DFT results

DFT-PBE predicts that MoAg (Cmmm) (-1.2% biaxial strain in the (010) plane) has an average DOS within approximately ±0.2 eV of the Fermi level of 0.706 states/eV per atom and a mean magnitude of the group velocity on the Fermi surface of 5.657 10⁵ m/s. HSEsol predicts that AlAs3In2 (P3m1, trigonal) has a computed smallest valence-to-conduction band gap at the same k-point of 0.869 eV. DFT-PBE predicts that Zr2CN (P4/mmm) (+1.5% biaxial strain in the (100) plane) has an atomic volume of 13.0 Å3/atom. DFT-PBEsol gives CdNa2Se4Sn (C2/m, monoclinic) ((010) biaxial strain, ε = -2.25%) an atomic volume of 23.0 Å3/atom. DFT-PBE predicts that CuWS4 (P-1) has an average DOS within approximately ±0.4 eV of the Fermi level of 0.439 states/eV per atom. DFT-PBE gives B20 CoSi (ε_[001] = +2%, uniaxial) a crystallographic density Dx of 6.593 g/cm³, an average nearest-neighbor distance ⟨dNN⟩ of 2.320 Å, a minimum first-shell distance around Co of 2.320 Å, a distance from Co to its farthest first-shell neighbor of 2.753 Å and a mean ε_trans of -0.547 %. When unstrained CoSi (B20, P213) is measured, the density is 6.5 g/cm³. DFT-PBEsol predicts that Al (Fm-3m, cubic) has a bulk modulus B0 of 83 GPa. As measured, it has a bulk modulus of 75.5 GPa (293 K, 99.99% purity). SevenNet-0 (machine-learned potential) predicts that InB4N5 (R3m) (remark: doubtful: it relaxed to a cell whose proportions differ from the given one's by over 8%) has a lowest optical-branch frequency at the BZ center (negative for an imaginary mode) of 58.09 cm⁻¹. PBE+U gives Ba3CdCrO6 (R-3c, rhombohedral) a cell parameter a of 10.24 Å and a cell length c of 11.74 Å. DFT-PBE predicts that Ru2IrCo (P3m1) has an enthalpy of formation of 0.03 eV per atom. DFT-PBE predicts that AlC3Nb4 MAX phase ((11-20)-plane biaxial strain: -2.25%, cell clamped out of plane) has an average DOS within approximately ±0.4 eV of the Fermi level of 0.289 states/eV per atom, a strain-induced change in total energy of 22.75 meV per atom and a half-trace of the in-plane stress tensor (compression negative) of -12.88 GPa. DFT-PBEsol predicts that BiN2Th2 (I4/mmm, tetragonal) (under 4 GPa pressure) has a lowest optical-branch frequency at the BZ center (negative for an imaginary mode) of 67.68 cm⁻¹. HSE06@PBE predicts that GeO6Si2 (C222, orthorhombic) (ε_[100] = +1.6%, uniaxial) has a computed smallest valence-to-conduction band gap at the same k-point of 6.468 eV. GW (G0W0@PBE) gives InScN2 (P3m1) (+2% biaxial strain in the (0001) plane, other dimensions held) a computed smallest valence-to-conduction band gap at the same k-point of 1.941 eV. DFT-PBE predicts that CoIrRhTa (Pmmm, orthorhombic) has an average DOS within approximately ±0.2 eV of the Fermi level of 0.617 states/eV per atom and a mean magnitude of the group velocity on the Fermi surface of 4.033 10⁵ m/s. DFT-PBEsol predicts that Ta3NbO10 (Pm) (+1% biaxial strain in the (001) plane) has an atomic volume of 14.0 Å3/atom.